formula & symmetry & theory & result \\
\hline
Li3CoF5 & P2_1/c & harmonic phonons (r2SCAN+U, with PBEsol+U's Born charges) & lowest optical phonon at Γ (negative if imaginary) by r2SCAN+U -30 cm⁻¹; highest phonon at Γ without the LO shift by r2SCAN+U 560 cm⁻¹; lowest phonon among the waves that double the cell (negative if imaginary) by r2SCAN+U -8 cm⁻¹; most imaginary phonon (negative, or 0 if there is none) by r2SCAN+U -30 cm⁻¹; top of the phonon spectrum by r2SCAN+U 627 cm⁻¹ \\
NiHgIn4 & Cmmm & r2SCAN, from the optical spectrum & plasma energy of the free electrons 3.89 eV \\